DFT results

Task: estimate the HSE06 result for the Zn_{Ga}-Fe_{Ga} associate in beta-gallia (space group C2/m, #12) (charge -1, spin 5/2, on the Ga site with 4 O at a mean 1.84 Å and the Ga site with 6 O at a mean 2.00 Å, about C1 symmetry, nucleus: O with 3 Ga at 1.85 to 2.09 Å and 1 Fe at 2.15 Å, 2.15 Å from the atom with the most spin).
Answer: isotropic part of the ¹⁷O hyperfine tensor -9.31 MHz, uniaxial hyperfine constant b of the oxygen-17 nucleus (A∥ = a + 2b) -2.61 MHz, oxygen-17 quadrupole coupling constant (QCC) -2.69 MHz, ηQ 0.46, local spin population from Voronoi analysis 0.066 electrons and atomic s spin population ρs (PAW sphere) 0.006 electrons

Task: estimate the r²SCAN ΔSCF on r²SCAN+rVV10 geometries result for a C atom (in C4H13HfN2O; bonded to 3 H and N; one of 4 alike) of the adsorbed product of the step O-Hf(NMe2)3* + H2O → O-Hf(NMe2)2(OH)* + HNMe2 (earlier: Hf(NMe2)4 binds at O-H and loses NMe2 as HNMe2) on hydroxylated (1̄11) face of monoclinic-phase ZrO₂ bearing 4.5 bridging OH groups per square nanometer (at a coverage of 0.75/nm²) (remark: its lab check passed, but had no case like this; the product may have lower forms).
Answer: C 1s core-level binding energy (CLBE, from the surface's pre-adsorption vacuum level, aligned to one measured peak) 290.07 eV